Computed values

r²SCAN run on Ni at the coincidence interface of Rh(111) with bcc Ta(110), most compressed Rh site substituted, 0.75 nm² of interface per solute atom, supercell of 6:5 surface unit cells, rotated 19.5°, strain on Ta -0.4% and -2.4% (remark: not checked against measurements; an idealized interface, with no sites tried inside the Ta) finished: impurity segregation energy with respect to the substitutional position in bulk Rh (negative = attractive) = -0.02 eV
r²SCAN run on hafnium(IV) oxide [Pca2_1, No. 29], O-site C next to Hf-site Zr, charge +1, at a 4-fold site of O, C1 symmetry, atom: the defect's C, with 1 O, 3 Hf and 1 Zr as neighbours finished: on-site IFC along the stiffest principal axis (rest of the lattice fixed) = 26.0 eV/Å², second-largest eigenvalue of the single-atom Hessian (all other atoms frozen) = 17.2 eV/Å², self-force constant along the softest principal axis with the rest of the lattice frozen = 10.3 eV/Å²
GGA-PBEsol run on nickel [Fm-3m, No. 225], freestanding 1.8-nm-thick (111)-oriented thin film, conduction along [10-1] at 300 K, 9 atomic planes thick (remark: not checked against measurements) finished: ballistic conductance per width G/W at -0.2 eV relative to the Fermi level = 37.3 G₀/nm, ballistic conductance per width G/W at -0.1 eV relative to the Fermi level = 37.6 G₀/nm, ballistic conductance per width G/W at +0.1 eV relative to the Fermi level = 39.0 G₀/nm, ballistic conductance per width G/W at +0.2 eV relative to the Fermi level = 35.5 G₀/nm
DD-PBE0 on HSE06 geometries run on hexagonal lanthanum sesquioxide [P-3m1, No. 164], La-site Sn, charge -2, spin 1/2, about C1 symmetry, nucleus: Sn with 3 O at 2.27 to 2.31 Å, part of the defect and with the most spin (remark: this charge is never the stable one; the isotropic part lacks core polarization) finished: isotropic ¹¹⁹Sn hyperfine coupling constant A_iso = 846 MHz, ¹¹⁹Sn dipolar hyperfine coupling T (A∥ = a_iso + 2T) = -402 MHz